Calculated properties

SCAN+rVV10 run on monoclinic Mg6ZnHgSe6Te2 in Cm, #8 finished: energy of mixing ΔE_mix (reference states: Mg3ZnSe3Te and Mg3HgSe3Te, both in space group Pm) = -0.27 meV per atom